Computed values

Compound & Symmetry & System & Theory & Remark & Result \\
\hline
MgTeO4 & F-43m, No. 216 & - & r2SCAN meta-GGA & - & strong-absorption onset (α = 10 μm⁻¹) 4.626 eV; reflectivity R(λ = 589 nm) 3.727 %; refractive index at a wavelength of 589 nm 1.478; extinction coefficient at 589 nm 0.000; refractive index at a wavelength of 193 nm 1.304; extinction coefficient at 193 nm 0.004 \\
Li6Ba4TaNbN8 & C2, No. 5 & - & DFT-LDA & doubtful & effective mass of electrons 0.91 m0 \\
elpasolite K2LiAlH6 & - & point defect Sr_{K}, sublattice concentration 1/8 & HSE06 hybrid DFT & doubtful: it includes the strain energy of another functional's geometry & energy of substitution 0.4 eV \\
Zr3Pd4P2As2 & I-42m, No. 121 & - & DFT (PBEsol) & - & calculated energy gap 0.6 eV \\
ZrMoCN & P3, No. 143 & point defect Sn_{Zr} (3-fold site), sublattice concentration 1/9 & TM & - & D(E) averaged from about 0.4 eV below to about 0.4 eV above EF 0.409 states/eV per atom \\
Cs2NpBr6 & Fm-3m, No. 225 & - & PBEsol+SOC & not the ground state; doubtful: the moment doesn't fit the electron count, so bands are partly filled on this k-mesh & largest atomic spin magnetic moment 2.785 Bohr magnetons; largest magnitude of the atomic orbital moment μL 3.263 Bohr magnetons \\
Ti2TaMo6 & C2/m, No. 12 & (0 0 1) surface, 8.2 Å thick film & HISS & - & vacuum work function 3.7 eV \\
NiCu & I4_1/amd, No. 141 & (0 0 1) surface, 15.7 Å thick film & DFT (PBEsol) & - & total magnetic moment per atom 0.1 Bohr magnetons per atom \\